First-principles data

formula, symmetry, system, functional, result
ordered In0.8Al0.2As, "R3m, No. 160", -, r²SCAN+rVV10, volume per atom 27.0 Å³/atom
KCuO2, "Pnma, No. 62", -, r²SCAN+U, formation energy per atom -1.13 eV per atom
Mg3Zn11O14, "R3, No. 146", -, "the study of doping limits (r²SCAN+rVV10, against HSE06's band edges)", depth of the n-type pinning level below the bottom of the conduction band -0.01 eV; p-type dopability limit above the valence band edge 0.63 eV
Y6WO12, "R-3, No. 148", (21-31) surface plane, r²SCAN, surface energy γ 1.04 J/m2